a Ge dangling bond (backed by three Ge) near the interface of HfO2 on Ge(001), 0.7 Å into the Ge from interface 2, the lower (001) face of Ge against HfO2, total charge 0, reaction: Ge-H + H′2 → Ge-H′ + HH′; r²SCAN+rVV10 (remark: one path at one site in one model; an end point may not be fully relaxed; not checked against measurements); energy of the final state relative to the neutral passivated site alone and H2 in the gas -0.08 eV